At the HSE06 hybrid DFT level, Ag1 As1 Ba1 (P6<sub>3</sub>/mmc) shows a theoretical smallest direct band-gap energy E<sub>g</sub>,dir of 0.69 eV and a theoretical band-gap energy (incl. SOC) of 0.64 eV.

According to HSE06 hybrid DFT, Ce1 Pu2 Te6 Tl3 (C2/m) has a theoretical smallest direct band-gap energy E<sub>g</sub>,dir of 1.59 eV.

At the HSE06 hybrid DFT level, AgMnF6 (P-1) shows a theoretical smallest direct band-gap energy E<sub>g</sub>,dir of 2.38 eV.

At the r2SCAN+U level, O7 V3 Zn1 (Pnma) shows a theoretical smallest direct band-gap energy E<sub>g</sub>,dir of 1.82 eV.

According to HSE06 hybrid DFT, Ba5 O10 Ru2 (P6<sub>3</sub>/mmc) has a theoretical smallest direct band-gap energy E<sub>g</sub>,dir of 2.34 eV.

According to HSE06 hybrid DFT, Cl8 Li3 Ru1 (C222) has a theoretical smallest direct band-gap energy E<sub>g</sub>,dir of 0.90 eV.

According to HSE06 hybrid DFT, B2 Na2 O10 Te1 Y2 (P2<sub>1</sub>/c) has a theoretical smallest direct band-gap energy E<sub>g</sub>,dir of 5.07 eV, a theoretical band-gap energy (incl. SOC) of 5.04 eV and a theoretical spin-orbit-corrected direct band-gap energy of 5.08 eV.

According to HSE06 hybrid DFT, F6 Fe1 Mg1 Tl2 (Immm) has a theoretical smallest direct band-gap energy E<sub>g</sub>,dir of 3.44 eV and a theoretical band-gap energy (incl. SOC) of 3.25 eV.